First-principles data

substrate-free ultrathin film of anatase-type TiO2 (parent space group I41/amd, (101) orientation, 4 cation layers), clean film held at +2% biaxial lattice strain / r²SCAN+rVV10 (remark: the same calculation in HSE06 missed its lab check; the k-mesh can miss a band edge) / average bulk-referenced IP of the two surfaces 7.83 eV
free-standing (100) slab of monoclinic (P21/c) Hf0.5Zr0.5O2 with 6 cation layers, interleaved Hf and Zr planes, top and bottom surfaces each with 2 HCl adsorbed per 27 Å² cell / one-shot HSE06 on r²SCAN+rVV10 orbitals and geometries (remark: not checked against measurements; sensitive to the arrangement of H; the k-mesh can miss a band edge) / ionisation energy I (mean of top and bottom faces) 8.61 eV / mean of the top- and bottom-surface EAs 3.78 eV / calculated bandgap (counting any surface states) 4.8 eV
free-standing (100) slab of monoclinic (P21/c) ZrO2 with 6 cation layers, after adsorption of 1 NH3 per 28 Å² on each of the two surfaces / one-shot HSE06 on r²SCAN+rVV10 orbitals and geometries (remark: this method missed its lab check; sensitive to the arrangement of H; the k-mesh can miss a band edge) / average bulk-referenced IP of the two surfaces 6.57 eV
a free-standing (010) film of 6 cation layers cut from monoclinic (P21/c) HfO2, bare / one-shot HSE06 on r²SCAN+rVV10 orbitals and geometries (remark: this method missed its lab check; the k-mesh can miss a band edge) / average bulk-referenced IP of the two surfaces 9.00 eV
free-standing (10-10) film of 2 cation layers cut from hexagonal (P-3m1) La2O3, orientation given in the axes of a 3.9 × 3.9 × 6.1 Å cell, both faces clean / one-shot HSE06 on r²SCAN+rVV10 orbitals and geometries (remark: this method missed its lab check; it may have no barrier to the lower form; only metastable; the k-mesh can miss a band edge) / average bulk-referenced IP of the two surfaces 6.64 eV
free-standing (100) film of 3 cation layers cut from body-centred tetragonal (P42/mnm) GaN, orientation given in the axes of a 5.5 × 5.5 × 3.2 Å cell, both faces clean / r²SCAN+rVV10 (remark: not checked against measurements; the k-mesh can miss a band edge) / ionisation energy I (mean of top and bottom faces) 5.81 eV / mean of the top- and bottom-surface EAs 3.49 eV / calculated bandgap (counting any surface states) 2.3 eV
a free-standing (100) film of 6 cation layers cut from θ (C2/m) Al2O3, indexed on a 11.8 × 2.9 × 5.6 Å cell, 2×1 cell, with 1 NH3 taken up on each face per 33 Å² cell / r²SCAN+rVV10 (remark: the same calculation in HSE06 missed its lab check; sensitive to the arrangement of H; the k-mesh can miss a band edge) / average bulk-referenced IP of the two surfaces 4.36 eV
a free-standing (10-10) film of 6 cation layers cut from wurtzite (P63mc) ZnO, at +2% biaxial strain, bare / one-shot HSE06 on r²SCAN+rVV10 orbitals and geometries (remark: not checked against measurements; the k-mesh can miss a band edge) / ionisation energy I (mean of top and bottom faces) 7.01 eV / mean of the top- and bottom-surface EAs 4.51 eV / calculated bandgap (counting any surface states) 2.5 eV